{"compound": "MgO8Pt3", "space_group": "R-3m, rhombohedral", "system": "nanosheet, 2-layer-thick film", "method": "r2SCAN+D3(BJ)", "cleavage energy [J m⁻²]": 0.48}
{"compound": "HTe2V", "space_group": "R3m, rhombohedral", "system": "nanosheet, 2-layer-thick film", "method": "PET-OMat-S+D3(BJ) (machine-learned potential)", "cleavage energy [J m⁻²]": 0.63}
{"compound": "Ga2Mg2S2Se3", "space_group": "P-3m1, trigonal", "system": "nanosheet, 2-layer-thick film", "method": "r2SCAN+rVV10", "cleavage energy [J m⁻²]": 0.26}
{"compound": "Hf2TiS5Se", "space_group": "Cm", "system": "sheet, 1 layer", "method": "rVV10", "cleavage energy [J m⁻²]": 0.39}